We ran Boltzmann equation in PET-MAD (on a structure that the potential relaxed and DFT didn't) on MgLiP (F-43m) (temperature: 300) and found that its phonon MFP at 50% of cumulative κL at 300 K from the Boltzmann transport equation with an MLIP is 35.8 nm. We ran Boltzmann equation in PET-MAD (on a structure that the potential relaxed and DFT didn't) on K4MgP2 (R-3m) (temperature: 300) and found that its phonon MFP at 50% of cumulative κL at 300 K from the Boltzmann transport equation with an MLIP is 10.0 nm.